Calculated properties

crystal; space group; theory; result
Ca2Pt3CuSi4; P-4m2, tetragonal; r2SCAN meta-GGA; "field gradient Vzz (Ca) 1.27 ×10²¹ V/m²; field gradient's asymmetry (Ca) 0.35; quadrupole coupling size (Ca) 1.25 MHz; highest NQR line (Ca) 0.264 MHz; field gradient Vzz (Cu) 1.22 ×10²¹ V/m²; field gradient's asymmetry (Cu) 0.00"
Ba4In2N; I41/amd, tetragonal; r2SCAN meta-GGA; "field gradient Vzz (In) -5.92 ×10²¹ V/m²; field gradient's asymmetry (In) 0.53; quadrupole coupling size (In) 111 MHz; highest NQR line (In) 18.0 MHz; field gradient Vzz (N) -0.81 ×10²¹ V/m²; field gradient's asymmetry (N) 0.00"
nickel chromate; Cmcm, orthorhombic; r2SCAN+U; "field gradient Vzz (Ni) -0.46 ×10²¹ V/m²; field gradient's asymmetry (Ni) 0.89; quadrupole coupling size (Ni) 1.78 MHz; highest NQR line (Ni) 1.00 MHz; field gradient Vzz (Cr) 1.98 ×10²¹ V/m²; field gradient's asymmetry (Cr) 0.56"
Hg3PaSe2F6; C2/m, monoclinic; r2SCAN+rVV10; "field gradient Vzz (Se) -21.2 ×10²¹ V/m²; field gradient's asymmetry (Se) 0.55"
Hg2TeS; I-42d, tetragonal; r2SCAN+rVV10; "field gradient Vzz (Te) -4.56 ×10²¹ V/m²; field gradient's asymmetry (Te) 0.00; field gradient Vzz (S) 1.46 ×10²¹ V/m²; field gradient's asymmetry (S) 0.00; quadrupole coupling size (S) 2.44 MHz; highest NQR line (S) 1.22 MHz"
PbMgBr4; P2/m; r2SCAN+rVV10; "field gradient Vzz (Pb) -8.23 ×10²¹ V/m²; field gradient's asymmetry (Pb) 0.68; field gradient Vzz (Mg) 0.27 ×10²¹ V/m²; field gradient's asymmetry (Mg) 0.31; quadrupole coupling size (Mg) 1.30 MHz; highest NQR line (Mg) 0.382 MHz"
MgInGa3; P21/c; r2SCAN meta-GGA; "field gradient Vzz (Mg) 0.96 ×10²¹ V/m²; field gradient's asymmetry (Mg) 0.75; quadrupole coupling size (Mg) 4.60 MHz; highest NQR line (Mg) 1.27 MHz; field gradient Vzz (In) -5.35 ×10²¹ V/m²; field gradient's asymmetry (In) 0.87"
Ti3ZnC; Cmcm; r2SCAN meta-GGA; "field gradient Vzz (Zn) 6.42 ×10²¹ V/m²; field gradient's asymmetry (Zn) 0.66; quadrupole coupling size (Zn) 18.9 MHz; highest NQR line (Zn) 5.30 MHz; field gradient Vzz (C) 0.31 ×10²¹ V/m²; field gradient's asymmetry (C) 0.61"
LiTlZrBr6; P-31c, trigonal; r2SCAN+rVV10; "field gradient Vzz (Li) 0.00 ×10²¹ V/m²; field gradient Vzz (Tl) -1.91 ×10²¹ V/m²; field gradient's asymmetry (Tl) 0.00; field gradient Vzz (Zr) -0.71 ×10²¹ V/m²; field gradient's asymmetry (Zr) 0.00; quadrupole coupling size (Zr) 3.01 MHz"
AgZn2Te3; Cc, monoclinic; r2SCAN+rVV10; "field gradient Vzz (Ag) 3.37 ×10²¹ V/m²; field gradient's asymmetry (Ag) 0.14"
TiV4Mo; P21/m, monoclinic; r2SCAN meta-GGA; "field gradient Vzz (Ti) -2.48 ×10²¹ V/m²; field gradient's asymmetry (Ti) 0.11; quadrupole coupling size (Ti) 14.8 MHz; highest NQR line (Ti) 3.17 MHz; field gradient Vzz (Mo) -2.02 ×10²¹ V/m²; field gradient's asymmetry (Mo) 0.68"
Sc4GeC2Sb; P-6m2, hexagonal; r2SCAN meta-GGA; "field gradient Vzz (Sb) -35.8 ×10²¹ V/m²; field gradient's asymmetry (Sb) 0.00; quadrupole coupling size (Sb) 470 MHz; highest NQR line (Sb) 141 MHz"